Simulation summary

Formula  Space group  Case  Method  Remark  Result
WHfTaC₃  #44  -  PBEsol  without LO-TO splitting  highest zone-center phonon 666 cm-1
Ta₂VCN₂  #8  -  PBEsol  -  transverse speed of sound in a polycrystal 4.157 km/s; elastic Debye temperature 633.9 K
ordered Ga₀.₂₅Al₀.₇₅P₀.₅As₀.₅  #25  pressure: 1.5 GPa  r²SCAN  -  lattice constant a 3.918 Å; lattice constant b 3.919 Å; lattice constant c 11.06 Å; density 3.545 g/cm³; mean distance to the nearest neighbour 2.390 Å; shortest distance from Al to its first shell of neighbours 2.366 Å
HfZrGe2As2  P4mm  -  vdW-DF-cx  doubtful  density of states within about 0.2 eV of the Fermi level 0.366 states/eV per atom